WC gives orthorhombic ZrPtPdZn [Imm2] (on the lattice of ZrPtNiZn) a density of states within about 0.2 eV of the Fermi level of 0.570 states/eV per atom and a mean Fermi velocity of 4.764 10⁵ m/s.
r2SCAN gives tetragonal SiP [I4mm] a density of states within about 0.2 eV of the Fermi level of 0.180 states/eV per atom, a mean Fermi velocity of 15.49 10⁵ m/s, a Drude plasma energy (mean over directions) of 8.331 eV, a Drude plasma energy (in the basal plane) of 9.939 eV, a Drude plasma energy (along c) of 3.265 eV and a resistivity times mean free path, ρλ (mean over directions) of 10.88 10⁻¹⁶ Ω m².
r2SCAN predicts that tetragonal Cu3BiS4 [I-42m] has a density of states within about 0.2 eV of the Fermi level of 0.611 states/eV per atom.
SCAN predicts that L12 Au3Ni [Pm-3m] (remark: doubtful) has a density of states within about 0.2 eV of the Fermi level of 0.717 states/eV per atom and a mean Fermi velocity of 4.712 10⁵ m/s.
r2SCAN gives tetragonal V2IrCu [P4/mmm] a density of states within about 0.2 eV of the Fermi level of 1.246 states/eV per atom, a mean Fermi velocity of 3.107 10⁵ m/s, a Drude plasma energy (mean over directions) of 5.682 eV, a Drude plasma energy (in the basal plane) of 6.146 eV, a Drude plasma energy (along c) of 4.618 eV and a resistivity times mean free path, ρλ (mean over directions) of 5.870 10⁻¹⁶ Ω m².
MN15-L gives δ′-Ti2N [I41/amd] (+2% biaxial strain in the (001) plane) a density of states within about 0.2 eV of the Fermi level of 0.412 states/eV per atom.
r²SCAN+SOC predicts that orthorhombic YRhPtPd [Pmmm] has a density of states within about 0.2 eV of the Fermi level of 1.029 states/eV per atom and a mean Fermi velocity of 3.341 10⁵ m/s.
LDA predicts that tetragonal WPt2Ni [I-4m2] has a density of states within about 0.2 eV of the Fermi level of 0.648 states/eV per atom and a mean Fermi velocity of 4.075 10⁵ m/s.